DFT results

crystal, space group, system, theory, remark, result, lab value
orthorhombic Al₄MoNbTi₂, Pmmm, -, TM, -, electronic density of states near the Fermi level (within about 0.2 eV) 0.547 states/eV per atom, -
hexagonal Al₃Ge₂Mg₃Pt, P6̄2m, -, r2SCAN-L, -, electronic density of states near the Fermi level (within about 0.2 eV) 0.224 states/eV per atom, -
TiVAl2, I4/mmm, -, MS2, -, electronic density of states near the Fermi level (within about 0.2 eV) 0.626 states/eV per atom; mean Fermi speed 3.636 10⁵ m/s, -
hexagonal Hf₂S, P6₃/mmc, +1.2% uniaxial strain parallel to [112̄0], SCAN, doubtful, electronic density of states near the Fermi level (within about 0.2 eV) 0.421 states/eV per atom, -
tetragonal Ag₂CaMg₂, I4/mmm, +1% (100) biaxial strain, DFT-r2SCAN, -, electronic density of states near the Fermi level (within about 0.2 eV) 0.468 states/eV per atom, -
Ag, -, +1% uniaxial strain parallel to [110], DFT-r2SCAN, -, "electronic density of states near the Fermi level (within about 0.2 eV) 0.258 states/eV per atom; mean Fermi speed 14.72 10⁵ m/s; intraband plasma frequency ωp (isotropic average) 9.334 eV; bulk resistivity × MFP, directional mean 8.516 10⁻¹⁶ Ω m²; energy relative to the unstrained structure 0.399 meV/atom; longitudinal stress in uniaxial tension (+) or compression (−) 0.836 GPa", unstrained Ag (Fm-3m): plasma energy 9.2 eV (optical constants)
cubic AlIrTiW, F4̄3m, -, vdW-DF-C09, -, electronic density of states near the Fermi level (within about 0.2 eV) 1.275 states/eV per atom; mean Fermi speed 3.015 10⁵ m/s; maximum local spin moment 0.000 μB, -
cubic Cr₃Si, Pm3̄n, "(110) biaxial strain, ε∥ = -3.6%, ε⊥ = 0", DFT-HSE06, -, electronic density of states near the Fermi level (within about 0.2 eV) 0.456 states/eV per atom; energy relative to the unstrained structure 66.89 meV/atom; average in-plane stress (σxx + σyy)/2 (tensile > 0) -29.56 GPa, -